First-principles data

r²SCAN run on Mg15Ag (No. 187) finished: states at the Fermi level per eV per atom of its element (Ag 4d) = 0.029
r2SCAN+rVV10 run on Ho6RhBi2 (No. 189) finished: net moment without 4f moments = 3.13 μB per formula unit, magnetisation without 4f moments = 0.15 T, spin polarisation at Fermi level percent without 4f moments = 6